{"compound": "TiZr3N2(010) slab", "space_group": "Amm2, #38", "system": "15.4 Å film", "method": "DFT (PBE)", "average nearest-neighbor distance [Å]": 2.182, "film thickness t from the outermost nuclear positions [Å]": 14.33, "shortest interatomic distance [Å]": 2.093}
{"compound": "MoB4", "space_group": "Immm", "system": "(110) surface, 7.6 Å film", "method": "DFT (PBE)", "average nearest-neighbor distance [Å]": 1.826, "film thickness t from the outermost nuclear positions [Å]": 5.662, "shortest interatomic distance [Å]": 1.679}
{"compound": "ZnBe3STeSe2(010) slab", "space_group": "Cm, #8", "system": "7.6 Å film", "method": "DFT (PBE)", "average nearest-neighbor distance [Å]": 2.168, "film thickness t from the outermost nuclear positions [Å]": 6.922, "shortest interatomic distance [Å]": 1.981}
{"compound": "CaSrSi(001) slab", "space_group": "Pnma, #62", "system": "9.0 Å film", "method": "DFT (PBEsol)", "average nearest-neighbor distance [Å]": 3.008, "film thickness t from the outermost nuclear positions [Å]": 7.574, "shortest interatomic distance [Å]": 2.942}
{"compound": "dhcp cobalt(0001) slab", "space_group": "P63/mmc, #194", "system": "4.0 Å film", "method": "DFT (PBE)", "average nearest-neighbor distance [Å]": 2.391, "film thickness t from the outermost nuclear positions [Å]": 1.911, "shortest interatomic distance [Å]": 2.391}
{"compound": "SnSiO4(100) slab", "space_group": "C2, #5", "system": "9.9 Å film", "method": "DFT (PBE)", "average nearest-neighbor distance [Å]": 1.740, "film thickness t from the outermost nuclear positions [Å]": 9.226, "shortest interatomic distance [Å]": 1.590}
{"compound": "WNb(010) slab", "space_group": "Cmmm, #65", "system": "4.5 Å film", "method": "DFT (LDA)", "average nearest-neighbor distance [Å]": 2.649, "film thickness t from the outermost nuclear positions [Å]": 2.262, "shortest interatomic distance [Å]": 2.532}
{"compound": "In5Sb4Bi", "space_group": "R3m", "system": "(11-20) surface, 4.6 Å film", "method": "DFT (PBEsol)", "average nearest-neighbor distance [Å]": 2.798, "film thickness t from the outermost nuclear positions [Å]": 3.218, "shortest interatomic distance [Å]": 2.785}
{"compound": "black arsenic", "system": "ultrathin sheet, 4 layers", "method": "PBE+D3(BJ)", "average nearest-neighbor distance [Å]": 2.485, "separation of the outermost nuclei along the surface normal [Å]": 18.69, "mean interlayer d-spacing [Å]": 5.417}
{"compound": "TiAg2BaSe4(001) slab", "space_group": "I222, #23", "system": "8.4 Å film", "method": "DFT (PBEsol)", "average nearest-neighbor distance [Å]": 2.549, "film thickness t from the outermost nuclear positions [Å]": 7.118, "shortest interatomic distance [Å]": 2.393}
{"compound": "ZnNiS4(010) slab", "space_group": "P21/c, #14", "system": "5.7 Å film", "method": "DFT (r2SCAN)", "average nearest-neighbor distance [Å]": 2.173, "film thickness t from the outermost nuclear positions [Å]": 4.194, "shortest interatomic distance [Å]": 2.081}
{"compound": "SnGeSeTe", "space_group": "R3m", "system": "(010) surface, 8.4 Å film", "method": "DFT (PBEsol)", "average nearest-neighbor distance [Å]": 2.678, "film thickness t from the outermost nuclear positions [Å]": 6.445, "shortest interatomic distance [Å]": 2.583}